Calculated properties

We ran HSE06 on r2SCAN geometries on an O atom (bonded to 2 In and 1 Ga; 3.96 Å from the defect) at interstitial H (charge +1; as a hydroxyl; nearest metals Ga at 2.4 Å, Ga at 2.6 Å, In at 2.7 Å, In at 2.8 Å and In at 2.8 Å) in glassy InGaZnO4 (remark: such values missed their lab check; a learned potential made the glass) and found that its C_Q (e²qQ/h) of ¹⁷O is 6.00 MHz.